Calculations on Li2O2 [#187] with HSE06, on the structure from r2SCAN, of the electrons alone, at long wavelengths yield a refractive index in HSE06 of 1.638 and a birefringence in HSE06 of 0.293.
With DFT-r2SCAN, we obtain for WC-type TaAs a density of 12.23 g/cm³, an energy above competing phases of -54 meV/atom and a states at Fermi level of 0.14 per eV per atom.
With DFT-r2SCAN, we obtain for a (10-12) slab of ZrSc2N3 [#164] a work function of 2.14 eV.
With DFT-r2SCAN, we obtain for ordered Hf0.875Ti0.125O2 [#111] a volume of 10.9 Å³ per atom.